Crystal & Space group & System & Functional & Remark & Computed band gap [eV] & experiment \\
\hline
Ga4As3Sb & Pm & - & HSE06 & - & 0.53 & GaAs0.75Sb0.25 (alloy, F-43m): band gap 1.08 eV (film, 300 K, photoemission) \\
FrAsH & C2/m & (010) surface, 8.6 Å film & HSE06 & - & 0.22 & - \\
(10-10) ZrCoGa surface & #189 & t$_{film}$ = 7.9 Å & r2SCAN & - & 0.00 & - \\
Na2ZnSiSe4 & I-4 & (100) surface, 6.7 Å film & r2SCAN & - & 2.72 & - \\
Au & R-3m & - & HSE06 & - & 0.00 & Au (phase not stated): band gap 0 eV (a metal, no gap) \\
CuO$_{2}$Br & #166 & - & HSE06 & - & 0.00 & - \\
(11-20) MnMoP$_{2}$ surface & #194 & t$_{film}$ = 8.0 Å & PBEsol+DMFT & - & 0.00 & - \\
TeOSe & #11 & - & HSE06+D3 & - & 2.14 & - \\
Na$_{9}$Ag$_{3}$Sb$_{4}$O$_{16}$ & #3 & - & HSE06 & - & 2.17 & - \\
Cu$_{6}$V$_{2}$S$_{4}$TeSe$_{3}$ & #8 & - & SCAN0 & - & 2.45 & - \\
Ba2Sr4TiO8 & I4/mmm & - & HSE06 & - & 3.96 & - \\
Zr4RhGe & I422 & (100) surface, 13.1 Å film & HISS+SOC & - & 0.00 & - \\
LaAuZnAs2 & P3m1 & (11-20) surface, 6.5 Å film & vdW-DF2 & - & 0.60 & - \\
ZrSeH$_{2}$ & #160 & - & PBEsol & doubtful: the gap is so narrow that the bands may be crossed or inverted & 0.12 & - \\
(110) In$_{2}$AlAs$_{3}$ surface & #20 & t$_{film}$ = 5.6 Å & HSE06 & doubtful: the cells may differ in a second way, such as a distortion that only some of them made, so their differences needn't come from the stated change & 0.94 & - \\
La$_{3}$AuZn$_{2}$ & - & (110) slab, approx. thickness 8 Å, Hg instead of the outermost Au & r2SCAN & - & 0.00 & - \\
CrAs$_{2}$ & #36 & - & r²SCAN+rVV10 & - & 0.00 & - \\
(10-11) MnPt$_{2}$Sn$_{4}$ surface & #166 & t$_{film}$ = 11.1 Å & HSE06 & - & 0.00 & - \\
CaMgCu & #129 & - & PBEsol & - & 0.00 & - \\
Pb4Sn4Se2Te3S3 & Pm & - & HSE06 & - & 0.28 & - \\
LuPb2 & I4/mmm & (100) surface, 11.5 Å film & HSE06 & - & 0.00 & - \\
(001) Mn$_{6}$Co$_{5}$Ni surface & #71 & t$_{film}$ = 6.0 Å & HISS & - & 0.00 & - \\
Zn$_{2}$CdInGa$_{2}$ & #99 & - & r²SCAN+D3(BJ)-ATM & - & 0.00 & - \\
Au3In & Pmmn & (001) surface, 20.5 Å film & r2SCAN & - & 0.00 & - \\